1. TaNb2C3 [Immm], (001) surface, 9.5 Å film: DFT-PBE vacuum work function 3.8 eV